DFT results

1. Mg solute at the Σ11 (332)/[1-10] symmetrical tilt grain boundary of bcc Mo, one solute per 0.93 nm² of boundary area: r2SCAN (remark: this method missed its lab check) segregation energy from a substitutional site in bulk Mo (negative if bound) (most stable site) -0.31 eV